Crystal	Space group	System	Functional	Remark	Result
TlRbS	P3m1, no. 156	Se(S) center, substitution level 1/9	PET-OMat-S+D3(BJ) (machine-learned potential)	-	ΔE_sub 0.09 eV
Ga₃S₄	I4₁/amd, no. 141	Cd(Ga) center (4-fold site), substitution level 1/12	DFT-r2SCAN	-	near-Fermi-level density of states (DOS, window half-width ≈ 0.4 eV) 0.227 states/eV per atom
PtFeSc₂(110) surface	P4/mmm, no. 123	4.5 Å slab	mBEEF	-	near-Fermi-level density of states (DOS, window half-width ≈ 0.2 eV) 0.785 states/eV per atom
AlWTaTi(110) surface	P4mm, no. 99	4.6 Å slab	optB88-vdW	doubtful: it includes the strain energy of another functional's geometry	surface energy per unit area 2.29 J/m2